Computed values

Within PET-OMat-S+D3(BJ) (machine-learned potential), Mo3WS5Se3 (Pm, #6) is found to have a volume of 18.4 Å³ per atom.
Within rev-vdW-DF2, NbMoSe4 (P-6m2) is found to have a volume of 21.3 Å³ per atom.
AlTl3 (P-6m2, #187) was studied in r²SCAN, where its volume equals 27.3 Å³ per atom.
ZrSi7C5Ge3 (Pm, #6) was studied in DFT-LDA, where its volume equals 13.3 Å³ per atom.
wurtzite beryllium telluride was studied in GGA-PBE, where its volume equals 22.7 Å³ per atom.
Within GGA-PBE, zinc blende tin monocarbide is found to have a volume of 16.9 Å³ per atom.
NiPtAsI (P3m1) (at 8 GPa) was studied in GGA-PBE, where its volume equals 18.3 Å³ per atom.
Within PET-OMat-S+D3(BJ) (machine-learned potential), ordered W0.5Mo0.5Te2 (Cm, #8) (at 1 GPa) is found to have a volume of 23.9 Å³ per atom.